Task: estimate the r²SCAN+rVV10 result for the reaction [C5H14NSi]* + MoO2Cl2 → Cl* + [C5H14NSi]MoO2Cl* at a full inhibitor layer of (dimethylamino)trimethylsilane (bound by SiMe3(NMe2) → SiC5H14N* + ½ H2; 1.9 per nm²) on clean Ir(111) (surface cell area 1.59 nm²) (remark: an unconfirmed saddle).
Answer: transition-state Bader charge of the reacting Ir atom -0.04 e, transition-state Bader charge of the reacting N atom -1.43 e, transition-state Bader charge of the reacting Mo atom 2.32 e and transition-state Bader charge of the reacting Cl atom -0.53 e